DFT (PBEsol) run on Cu5As in No. 65 finished: formation energy = 0.01 eV/atom
r2SCAN+rVV10 run on hexagonal Pd2Ge (remark: doubtful: it includes the strain energy of another functional's geometry) finished: formation energy = -0.54 eV/atom
HSE06 hybrid DFT run on ZnCaSi in No. 109 (remark: without LO-TO splitting) finished: highest zone-center phonon = 321 cm-1
r2SCAN meta-GGA run on GeTe2 in No. 43 finished: lattice constant a = 13.56 Å, lattice constant b = 25.96 Å, lattice constant c = 7.822 Å, density = 4.746 g/cm³, mean distance to the nearest neighbour = 2.595 Å